Calculated properties

| crystal | system | theory | remark | average static electronic dipole polarizability [Å3] |
|---|---|---|---|---|
| gaseous BiF | name: bismuth monofluoride | ωB97M-V without VV10//ωB97X-D3(BJ) | not checked against measurements | 6.79 |
| gaseous HCS | name: thioformyl radical | ωB97M-V without VV10//ωB97X-D3(BJ) | not checked against measurements | 4.98 |
| gaseous SiCpMe2 | name: (cyclopentadienyl)dimethylsilicon | ωB97M-V without VV10//ωB97X-D3(BJ) | not checked against measurements | 17.0 |
| gaseous Co(allyl)(CO)3 | name: (allyl)tricarbonylcobalt | ωB97M-V without VV10//ωB97X-D3(BJ) | not checked against measurements | 16.1 |
| gaseous Ni(CO)2(thf) | name: dicarbonyl(tetrahydrofuran)nickel | ωB97M-V without VV10//ωB97X-D3(BJ) | not checked against measurements | 16.3 |
| gaseous AlF | name: aluminium monofluoride | ωB97M-V without VV10//ωB97X-D3(BJ) | not checked against measurements | 5.71 |
| gaseous Ge(OH)(dmap) | name: (1-dimethylamino-2-propoxo)(hydroxo)germanium | ωB97M-V without VV10//ωB97X-D3(BJ) | not checked against measurements | 16.4 |
| gaseous Sc(OH)3 | name: trihydroxoscandium | ωB97M-V without VV10//ωB97X-D3(BJ) | not checked against measurements | 6.79 |
| gaseous NHF | name: fluorohydridonitrogen | ωB97M-V without VV10//ωB97X-D3(BJ) | not checked against measurements | 1.96 |
| gaseous Al(tBu) | name: (tert-butyl)aluminium | ωB97M-V without VV10//ωB97X-D3(BJ) | not checked against measurements | 14.5 |
| gaseous Mg(OH)(OiPr) | name: hydroxo(isopropoxo)magnesium | ωB97M-V without VV10//ωB97X-D3(BJ) | not checked against measurements | 10.1 |
| gaseous ScH2 | name: scandium dihydride | ωB97M-V without VV10//ωB97X-D3(BJ) | not checked against measurements | 13.4 |
| gaseous InCl(NH2) | name: amidochloroindium | ωB97M-V without VV10//ωB97X-D3(BJ) | not checked against measurements | 10.2 |
| gaseous IrBr(CO) | name: bromo(carbonyl)iridium | ωB97M-V without VV10//ωB97X-D3(BJ) | not checked against measurements | 11.6 |
| gaseous MeSO3H | name: methanesulfonic acid | ωB97M-V without VV10//ωB97X-D3(BJ) | not checked against measurements | 6.54 |
| gaseous BCl(NMe2) | name: chloro(dimethylamido)boron | ωB97M-V without VV10//ωB97X-D3(BJ) | not checked against measurements | 9.94 |
| gaseous Fe(NO) | name: nitrosyliron | ωB97M-V without VV10//ωB97X-D3(BJ) | not checked against measurements; a ground state's spin is unsure; spin-contaminated | 9.41 |
| gaseous P(NMe2)3 | name: tris(dimethylamino)phosphine | ωB97M-V without VV10//ωB97X-D3(BJ) | not checked against measurements | 19.3 |
| gaseous Mg(OH)(OtBu) | name: (tert-butoxo)(hydroxo)magnesium | ωB97M-V without VV10//ωB97X-D3(BJ) | not checked against measurements | 11.9 |
| gaseous Pt(PF3)4 | name: tetrakis(trifluorophosphine)platinum | ωB97M-V without VV10//ωB97X-D3(BJ) | not checked against measurements | 19.6 |
| gaseous HfF4(NMe3) | name: tetrafluoro(trimethylamine)hafnium | ωB97M-V without VV10//ωB97X-D3(BJ) | not checked against measurements | 12.1 |
| gaseous Ru(allyl)I | name: (allyl)iodoruthenium | ωB97M-V without VV10//ωB97X-D3(BJ) | not checked against measurements | 16.8 |
| gaseous Mo(Me-amd) | name: (N,N'-dimethylacetamidinato)molybdenum | ωB97M-V without VV10//ωB97X-D3(BJ) | not checked against measurements | 21.9 |
| gaseous GeF(OH)2 | name: fluorodihydroxogermanium | ωB97M-V without VV10//ωB97X-D3(BJ) | not checked against measurements | 6.05 |